theta-Al2O3 (C2/m), Hf_Al–V_Al, charge +1, spin 3/2, on the Al site with 4 O at a mean 1.77 Å and the Al site with 4 O at a mean 1.77 Å, about Cs symmetry, nucleus: Al with 4 O at 1.74 to 1.80 Å, 1.8 Å from the atom with the most spin, mean of 2 alike by DD-PBE0 on HSE06 geometries (remark: the ground state is unsure; the isotropic part lacks core polarization) => isotropic ²⁷Al hyperfine coupling a -9.42 MHz, axial ²⁷Al hyperfine coupling b (A∥ = a + 2b) 0.41 MHz
AlN, Ti_Al center, charge -1, spin 1, about C3v symmetry, nucleus: Al with 4 N at 1.84 to 1.92 Å, 3.22 Å from the atom with the most spin, mean of 3 alike by HSE06 hybrid DFT (remark: the isotropic part lacks core polarization) => isotropic ²⁷Al hyperfine coupling a 2.52 MHz, axial ²⁷Al hyperfine coupling b (A∥ = a + 2b) -0.29 MHz